Simulation summary

polar o-phase (Pca21) Hf₀.₅Zr₀.₅O₂ (111) film with 4 layers of metal ions and vacuum on both sides, polar c axis, layer-by-layer Hf/Zr ordering, coverage of 4 H₂O on each face with 1 H⁺ relocated from the positive to the negative face, both per 45 Å² by LDA on r2SCAN+rVV10 geometries (remark: not checked against measurements; some molecules are loosely bound and turn easily; sensitive to the arrangement of H) → vacuum level at the polarization's positive face minus that at its negative face 0.93 eV